Compound, System, Method, Remark, ⁷¹Ga quadrupolar coupling constant C_Q [MHz]
amorphous In-Ga oxide (In:Ga = 2:1), "Ga atom (bonded to 4 O; 1.99 Å from the defect) at an O vacancy (charge 0; the missing O was bonded to 2 In and 1 Ga; nearest metals In at 1.7 Å, In at 1.9 Å, Ga at 2.0 Å, In at 3.6 Å and In at 3.8 Å)", LAK on r2SCAN geometries, such values missed their lab check; a learned potential made the glass, 22.8
amorphous ternary oxide containing gallium and zinc in a mole ratio of 5 to 1, "Ga atom (bonded to 5 O; to 4 O without the defect; 3.84 Å from the defect) at an O vacancy holding one H (charge -1; as H on metal; the missing O was bonded to 2 Ga and 1 Zn; nearest metals Ga at 1.6 Å, Ga at 1.6 Å, Zn at 2.3 Å, Ga at 2.9 Å and Ga at 3.1 Å)", HSE06 on r2SCAN geometries, such values missed their lab check; a learned potential made the glass; metals trap two of the electrons, 11.4